Simulation summary

trigonal ordered Mg0.5Zn1.5CoSi (space group P3m1) | PET-OMat-S (machine-learned potential) | lowest zone-center optical phonon frequency (negative if imaginary): 111.1 cm-1
SrTi3O7 (space group P21/m), -2% uniaxial strain along [100] | r2SCAN | cell volume per atom: 12 Å3/atom
monoclinic C4MoNb2Ta (space group Cm) | r2SCAN-L (remark: doubtful: it includes the strain energy of another functional's geometry) | formation energy: -0.5 eV atom⁻¹
KLa2NbO6 (space group R3) | PBEsol (remark: doubtful) | orientationally averaged effective hole mass (harmonic average): 2.707 m0